According to r2SCAN+rVV10, La4ON2 [R-3m] has a net magnetic moment of 0.12 μB/atom.
At the r2SCAN+rVV10 level, monoclinic Br₂F₄ReTl₂ [No. 12] shows a net magnetic moment of 0.00 μB/atom.
At the r²SCAN level, cubic MnRhRuV [No. 216] shows a net magnetic moment of 1.23 μB/atom.
According to r2SCAN+U, orthorhombic BiCaNiO₉P₂ [No. 62] has a net magnetic moment of 0.00 μB/atom.
According to r²SCAN, tetragonal CeGe₂IrRh [No. 129] has a net magnetic moment of 0.00 μB/atom.
According to r²SCAN, Y6Co2Ga [Immm] has a net magnetic moment of 0.00 μB/atom.
According to r²SCAN, V3W6Cr2 [C2/m] has a net magnetic moment of 0.00 μB/atom.
At the r²SCAN level, Fe3Ni6Rh [P21/m] shows a net magnetic moment of 1.43 μB/atom.
According to r²SCAN, orthorhombic GdIn [No. 47] has a net magnetic moment of 0.00 μB/atom.
At the r²SCAN level, hexagonal BEu₃O₉Re [No. 173] shows a net magnetic moment of 1.36 μB/atom.
According to r²SCAN, tetragonal Ni₂PtRu [No. 119] has a net magnetic moment of 0.34 μB/atom.
At the r2SCAN+U level, rhombohedral CaNi₂O₆Te [No. 146] shows a net magnetic moment of 0.00 μB/atom.
At the r²SCAN level, tetragonal Al₂CoMnPt₂Ti₂ [No. 115] shows a net magnetic moment of 0.00 μB/atom.
At the r2SCAN+rVV10 level, La4SiAs2 [I-42d] shows a net magnetic moment of 0.00 μB/atom.
According to r²SCAN, monoclinic Au₈In₂Mn [No. 12] has a net magnetic moment of 0.00 μB/atom.
According to r2SCAN+U, MnHf(SO4)3 [R3c] has a net magnetic moment of 0.00 μB/atom.